Calculated properties

Within r²SCAN, LaNiGa11 (C2/m) is found to have a states at the Fermi level per eV per atom of its element (La 5d) of 0.43, a states at the Fermi level per eV per atom of its element (La 4f) of 0.19, a states at the Fermi level per eV per atom of its element (Ni 3d) of 0.41, a states at the Fermi level per eV per atom of its element (Ga 4s) of 0.092 and a states at the Fermi level per eV per atom of its element (Ga 4p) of 0.22.
Within r²SCAN, BaSrB2O5 (P21/c) is found to have a distance to the next valence band of 0.00 eV.